Simulation summary

With r²SCAN-D4/SMD//B3LYP-D4, we obtain for the aqueous-phase oxidation of Ga(OH)2(H2O)-AsH2 (a model cluster for GaAs) with H2O2 at the Ga-As bond (microsolvated by 2 additional H2O, c(etchant) = 1 mol/L, oxidation in multiple steps) (remark: this method missed its lab check; B3LYP-D4 and ωB97M-V disagree, so the saddle may be misplaced; the metal has fewer neighbors than in many solids, so may react far more easily than its film; the metal may hold too few waters; ωB97M-V's barriers on metals are below measured ones) a maximum Gibbs energy rise from the reactants or any minimum to a later transition state at 25 °C of 60.2 kJ/mol and a log10 of the reaction rate per bond in 1/s from the Eyring equation at 25 °C with 1 M etchant of 2.2. With LC-ωPBE-D3(BJ)/SMD//B3LYP-D4, we obtain for the aqueous cleavage of the Si-Si bond of SiH2(OH)-SiH2PH2 (a cluster model of phosphorus-doped silicon) by HF2⁻ (plus 3 explicit H2O, etchant conc. 1 M, proceeding associatively on a path other than the lowest found) (remark: this method missed its lab check) a maximum Gibbs energy rise from the reactants or any minimum to a later transition state at 25 °C of 92.1 kJ/mol. Calculations on attack by HF(aq) on the SiON model cluster Si(OSiH3)3-NHSiH3 with rupture of the Si–N bond (with 3 extra explicit water molecules and 1 M etchant, via an associative route) with PBE0-D3(BJ)/SMD//B3LYP-D4 (remark: this method missed its lab check; ωB97M-V's Si-N barriers are far below those from measured etch rates) yield a maximum Gibbs energy rise from the reactants or any minimum to a later transition state at 25 °C of 61.0 kJ/mol and a log10 of the reaction rate per bond in 1/s from the Eyring equation at 25 °C with 1 M etchant of 2.1. With LC-ωPBE-D3(BJ)/SMD//B3LYP-D4, we obtain for the aqueous oxidation of the Si-H bond of SiH2(GeH3)-H (a cluster model of SiGe) by H2O2 (3 further explicit waters, etchant at 1 mol/L, multistep oxidation) (remark: this method missed its lab check) a maximum Gibbs energy rise from the reactants or any minimum to a later transition state at 25 °C of 160.8 kJ/mol and a log10 of the reaction rate per bond in 1/s from the Eyring equation at 25 °C with 1 M etchant of -15.4. Calculations on Ti-O bond breaking by HCl(aq) in TiO2 modeled as a Ti(OH)2F-OTi(OH)3 cluster (3 additional explicit water molecules, 1 M preassociated etchant, incoming ligand binds to the metal first) with LC-ωPBE-D3(BJ)/SMD//B3LYP-D4 (remark: this method missed its lab check; the metal has fewer neighbors than in many solids, so may react far more easily than its film; the metal may hold too few waters; ωB97M-V's barriers on metals are below measured ones; forms with a further bridge, which can be much lower, were left out) yield a maximum Gibbs energy rise from the reactants or any minimum to a later transition state at 25 °C of 29.0 kJ/mol and a log10 of the reaction rate per bond in 1/s from the Eyring equation at 25 °C with the preassociated etchant complex at 1 M of 7.7. With LC-ωPBE-D3(BJ)/SMD//B3LYP-D4, we obtain for the aqueous cleavage of the B-O bond of [B(OH)F2-OSiH3]⁻ (a cluster model of borosilicate glass) by H3PO4 (3 additional explicit water molecules, 1 M etchant, direct pathway without an adduct, not the lowest path found) (remark: this method missed its lab check) a maximum Gibbs energy rise from the reactants or any minimum to a later transition state at 25 °C of 91.1 kJ/mol. Calculations on the aqueous cleavage of the Si-H bond of Si(SiH3)(PH2)(OH)-H (a cluster model of silicon with phosphorus) by HF (plus 3 explicit H2O, etchant conc. 1 M, proceeding associatively on a path other than the lowest found) with ωB97M-V/C-PCM//B3LYP-D4 (remark: this method missed its lab check; a structure keeps a stray imaginary mode) yield a maximum Gibbs energy rise from the reactants or any minimum to a later transition state at 25 °C of 78.3 kJ/mol. With PBE0-D3(BJ)/SMD//B3LYP-D4, we obtain for the H3PO4-assisted Si-O hydrolysis step in aqueous etching of SiO2 (modeled by the Si(OH)2F-OSiH3 cluster) (with 3 extra explicit water molecules and 1 M etchant, via an associative route) (remark: this method missed its lab check) a maximum Gibbs energy rise from the reactants or any minimum to a later transition state at 25 °C of 53.8 kJ/mol and a log10 of the reaction rate per bond in 1/s from the Eyring equation at 25 °C with 1 M etchant of 3.4. Calculations on the aqueous cleavage of the Si-O bond of Si(OH)2(O⁻)-OSiH3 (a cluster model of SiO2 in an alkali) by water (helped by H3PO4) (3 further explicit waters, etchant at 1 mol/L, associative path) with r²SCAN-D4/SMD//B3LYP-D4 (remark: this method missed its lab check) yield a maximum Gibbs energy rise from the reactants or any minimum to a later transition state at 25 °C of 61.2 kJ/mol and a log10 of the reaction rate per bond in 1/s from the Eyring equation at 25 °C with 1 M etchant of 2.1. Calculations on the aqueous cleavage of the Si-Si bond of SiH3-SiH3 (a cluster model of silicon) by HF2⁻ with NH4⁺ (microsolvated by 3 additional waters, 1 M etchant with its components preassociated, direct no-adduct channel other than the lowest identified) with ωB97M-V/C-PCM//B3LYP-D4 (remark: this method missed its lab check) yield a maximum Gibbs energy rise from the reactants or any minimum to a later transition state at 25 °C of 108.6 kJ/mol. With ωB97M-V/C-PCM//B3LYP-D4, we obtain for the aqueous cleavage of the Si-O bond of Si(CH2Cl)(OH)2-OSiH3 (a cluster model of a low-k film or a silane's monolayer) by F⁻ (with 3 extra explicit water molecules and 1 M etchant, via an associative route) (remark: this method missed its lab check) a maximum Gibbs energy rise from the reactants or any minimum to a later transition state at 25 °C of 56.0 kJ/mol and a log10 of the reaction rate per bond in 1/s from the Eyring equation at 25 °C with 1 M etchant of 3.0. With DLPNO-CCSD(T)/CBS//B3LYP-D4 plus ωB97M-V/SMD solvation, we obtain for the aqueous cleavage of the Si-O bond of Si(OH)2-O in the ring Si(OH)2O(SiH2O) (a cluster model of strained SiO2) by water (3 further explicit waters, in pure water, associative path) (remark: this method missed its lab check) a maximum Gibbs energy rise from the reactants or any minimum to a later transition state at 25 °C of 39.9 kJ/mol and a lg(k/s⁻¹) per bond from Eyring theory in pure H2O at 25 °C of 5.8. Calculations on the aqueous oxidation of the Ge-Ge bond of GeH2(GeH3)-GeH3 (a cluster model of germanium) by H2O2 with HF (3 further explicit waters, etchant at 1 mol/L, its parts already together, one-step oxidation) with PBE0-D3(BJ)/SMD//B3LYP-D4 (remark: this method missed its lab check; B3LYP-D4 and ωB97M-V disagree, so the saddle may be misplaced; ωB97M-V's barriers for Ge and SiGe are far above those from measured etch rates) yield a maximum Gibbs energy rise from the reactants or any minimum to a later transition state at 25 °C of 146.3 kJ/mol and a log10 of the reaction rate per bond in 1/s from the Eyring equation at 25 °C with the preassociated etchant complex at 1 M of -12.8. Calculations on the aqueous cleavage of the Si-O bond of Si(OH)2-O in the ring Si(OH)2O(Si(OH)2O) (a cluster model of strained SiO2) by OH⁻ (plus 3 explicit H2O, etchant conc. 1 M, proceeding associatively on a path other than the lowest found) with LC-ωPBE-D3(BJ)/SMD//B3LYP-D4 (remark: this method missed its lab check) yield a maximum Gibbs energy rise from the reactants or any minimum to a later transition state at 25 °C of 40.3 kJ/mol. Calculations on the aqueous oxidation of the Si-Si bond of SiH(OSiH3)(SiH3)-SiH3 (a cluster model of silicon's native oxide) by HO2⁻ (microsolvated by 3 additional H2O, c(etchant) = 1 mol/L, oxidation in multiple steps) with LC-ωPBE-D3(BJ)/SMD//B3LYP-D4 (remark: this method missed its lab check) yield a maximum Gibbs energy rise from the reactants or any minimum to a later transition state at 25 °C of 36.7 kJ/mol and a log10 of the reaction rate per bond in 1/s from the Eyring equation at 25 °C with 1 M etchant of 6.4. Calculations on acid-mediated hydrolysis of the silicon–bromine bond by aqueous H3O⁺ on a halogen-etched silicon surface modeled as a Si(SiH3)3–Br cluster (with 3 extra explicit water molecules and 1 M etchant, via an associative route) with LC-ωPBE-D3(BJ)/SMD//B3LYP-D4 (remark: this method missed its lab check; rough, as its top isn't a saddle; probably too high, as the hydronium must stay beside the bond) yield a maximum Gibbs energy rise from the reactants or any minimum to a later transition state at 25 °C of 92.4 kJ/mol and a log10 of the reaction rate per bond in 1/s from the Eyring equation at 25 °C with 1 M etchant of -3.4. With PBE0-D3(BJ)/SMD//B3LYP-D4, we obtain for P–O bond cleavage by H2O in the PSG cluster model PO(OH)2-OPO(OH)2 in aqueous solution (pure water, 3 explicit water molecules added, direct reaction, no adduct formed) (remark: this method missed its lab check) a maximum Gibbs energy rise from the reactants or any minimum to a later transition state at 25 °C of 107.8 kJ/mol and a lg(k/s⁻¹) per bond from Eyring theory in pure H2O at 25 °C of -6.1. With ωB97M-V/C-PCM//B3LYP-D4, we obtain for the aqueous cleavage of the B-O bond of B(OH)2-OB(OH)2 (a cluster model of B2O3) by HF with H3O⁺ (3 further explicit waters, etchant at 1 mol/L, its parts already together, an alternative to the lowest path found, associative path) (remark: this method missed its lab check) a maximum Gibbs energy rise from the reactants or any minimum to a later transition state at 25 °C of 55.0 kJ/mol. With ωB97M-V/C-PCM//B3LYP-D4, we obtain for Ga-P bond breaking by HF(aq) in GaP modeled as a GaCl2(H2O)-PH2 cluster (alternative path (not the lowest found) with the incoming ligand adding to the metal first, 3 extra explicit waters, 1 M etchant) (remark: this method missed its lab check; the metal has fewer neighbors than in many solids, so may react far more easily than its film; the metal may hold too few waters; ωB97M-V's barriers on metals are below measured ones) a maximum Gibbs energy rise from the reactants or any minimum to a later transition state at 25 °C of 51.0 kJ/mol. Calculations on the aqueous cleavage of the Ge-Si bond of GeH(GeH3)(SiH3)-SiH3 (a cluster model of SiGe) by HF (3 further explicit waters, etchant at 1 mol/L, direct path with no adduct) with ωB97M-V/SMD//B3LYP-D4 (remark: this method missed its lab check; ωB97M-V's barriers for Ge and SiGe are far above those from measured etch rates) yield a maximum Gibbs energy rise from the reactants or any minimum to a later transition state at 25 °C of 178.9 kJ/mol, a log10 of the reaction rate per bond in 1/s from the Eyring equation at 25 °C with 1 M etchant of -18.6 and an Eyring log(k2/M⁻¹ s⁻¹) per bond at 25 °C and infinite dilution of -18.6. With r²SCAN-D4/SMD//B3LYP-D4, we obtain for aqueous Si–Si hydrolysis of the silicon model cluster Si(OH)3–SiH3 (in neat water with 3 additional explicit waters, associative route) (remark: this method missed its lab check) a maximum Gibbs energy rise from the reactants or any minimum to a later transition state at 25 °C of 89.8 kJ/mol and a lg(k/s⁻¹) per bond from Eyring theory in pure H2O at 25 °C of -2.9. Calculations on the aqueous oxidation of the Si-Si bond of Si(AsH2)(SiH3)(OH)-SiH3 (a cluster model of silicon with arsenic) by peracetic acid (microsolvated by 3 additional H2O, c(etchant) = 1 mol/L, oxidation in multiple steps) with PBE0-D3(BJ)/SMD//B3LYP-D4 (remark: this method missed its lab check) yield a maximum Gibbs energy rise from the reactants or any minimum to a later transition state at 25 °C of 76.5 kJ/mol and a log10 of the reaction rate per bond in 1/s from the Eyring equation at 25 °C with 1 M etchant of -0.6. Calculations on the silicon nitride wet-etch step in which water, aided by H3PO4, cleaves the Si-N bond of the model cluster Si(NH2)F2-NHSiH3 in aqueous solution (with 3 extra explicit water molecules and 1 M etchant, via an associative route) with PBE0-D3(BJ)/SMD//B3LYP-D4 (remark: this method missed its lab check; probably overstates the barrier, as another protonated group would leave first; ωB97M-V's Si-N barriers are far below those from measured etch rates) yield a maximum Gibbs energy rise from the reactants or any minimum to a later transition state at 25 °C of 60.3 kJ/mol and a log10 of the reaction rate per bond in 1/s from the Eyring equation at 25 °C with 1 M etchant of 2.2. Calculations on the wet-etch step in which aqueous OH⁻ breaks the Si-O bond of Si(OH)2-O in a Si(OH)2O(SiH2O) ring model of strained SiO2 (plus 3 explicit H2O, etchant conc. 1 M, proceeding associatively on a path other than the lowest found) with DLPNO-CCSD(T)/CBS//B3LYP-D4 plus ωB97M-V/SMD solvation (remark: this method missed its lab check) yield a maximum Gibbs energy rise from the reactants or any minimum to a later transition state at 25 °C of 47.1 kJ/mol. With ωB97M-V/SMD//B3LYP-D4, we obtain for the aqueous cleavage of the Si-N bond of SiF3-N(SiH3)2 (a cluster model of silicon nitride) by HF2⁻ with NH4⁺ (3 further explicit waters, etchant at 1 mol/L, its parts already together, associative path) (remark: this method missed its lab check; rough, as its top isn't a saddle; ωB97M-V's Si-N barriers are far below those from measured etch rates) a maximum Gibbs energy rise from the reactants or any minimum to a later transition state at 25 °C of 28.6 kJ/mol and a log10 of the reaction rate per bond in 1/s from the Eyring equation at 25 °C with the preassociated etchant complex at 1 M of 7.8. Calculations on the aqueous cleavage of the Si-O bond of Si(OH)3-OSi(OH)3 (a cluster model of SiO2) by water (4 further explicit waters, in pure water, an alternative to the lowest path found, associative path) with r²SCAN-D4/SMD//B3LYP-D4 (remark: this method missed its lab check) yield a maximum Gibbs energy rise from the reactants or any minimum to a later transition state at 25 °C of 72.4 kJ/mol. Calculations on OH⁻-induced Si–O bond scission in Si(CH3)(OH)2–OSi(OH)3 (low-k OSG cluster model) in aqueous solution (with 3 extra explicit water molecules and 1 M etchant, via an associative route) with LC-ωPBE-D3(BJ)/SMD//B3LYP-D4 (remark: this method missed its lab check) yield a maximum Gibbs energy rise from the reactants or any minimum to a later transition state at 25 °C of 58.3 kJ/mol and a log10 of the reaction rate per bond in 1/s from the Eyring equation at 25 °C with 1 M etchant of 2.6. Calculations on the aqueous oxidation of the Si-Sb bond of SiH2(OH)-SbH2 (a cluster model of antimony-doped silicon) by H2O2 (3 additional H2O treated explicitly, etchant at 1 mol dm⁻³, oxidation in one elementary step as an alternative to the lowest route found) with PBE0-D3(BJ)/SMD//B3LYP-D4 (remark: this method missed its lab check) yield a maximum Gibbs energy rise from the reactants or any minimum to a later transition state at 25 °C of 82.6 kJ/mol. With ωB97M-V/C-PCM//B3LYP-D4, we obtain for aqueous-phase Si–N bond breaking by HF in silicon nitride modeled by the Si(NHSiH3)(NH2)2-NH2 cluster (plus 3 explicit H2O, etchant conc. 1 M, proceeding associatively on a path other than the lowest found) (remark: this method missed its lab check; ωB97M-V's Si-N barriers are far below those from measured etch rates) a maximum Gibbs energy rise from the reactants or any minimum to a later transition state at 25 °C of 24.4 kJ/mol. Calculations on the aqueous oxidation of the Si-Ge bond of Si(GeH3)(OH)2-GeH3 (a cluster model of SiGe) by H2O2 with H3O⁺ (3 further explicit waters, etchant at 1 mol/L, its parts already together, multistep oxidation) with PBE0-D3(BJ)/SMD//B3LYP-D4 (remark: this method missed its lab check; ωB97M-V's barriers for Ge and SiGe are far above those from measured etch rates) yield a maximum Gibbs energy rise from the reactants or any minimum to a later transition state at 25 °C of 64.7 kJ/mol and a log10 of the reaction rate per bond in 1/s from the Eyring equation at 25 °C with the preassociated etchant complex at 1 M of 1.5. Calculations on breaking of the Zr–O bond in the ZrO2 model compound Zr(OH)3-OZr(OH)3 by the HO2⁻ ion (its O–O bond remaining unbroken) under aqueous conditions (alternative path (not the lowest found) with the incoming ligand adding to the metal first, 3 extra explicit waters, 1 M etchant) with ωB97M-V/SMD//B3LYP-D4 (remark: this method missed its lab check; the metal has fewer neighbors than in many solids, so may react far more easily than its film; the metal may hold too few waters; ωB97M-V's barriers on metals are below measured ones; forms with a further bridge, which can be much lower, were left out) yield a maximum Gibbs energy rise from the reactants or any minimum to a later transition state at 25 °C of 51.6 kJ/mol. With r²SCAN-D4/SMD//B3LYP-D4, we obtain for Si-O bond scission in Si(OH)3-OSn(OH)3 (Sn silicate cluster model) by aqueous F⁻ (plus 3 explicit H2O, etchant conc. 1 M, proceeding associatively on a path other than the lowest found) (remark: this method missed its lab check; the metal has fewer neighbors than in many solids, so may react far more easily than its film; the metal may hold too few waters; forms with a further bridge, which can be much lower, were left out) a maximum Gibbs energy rise from the reactants or any minimum to a later transition state at 25 °C of 72.6 kJ/mol.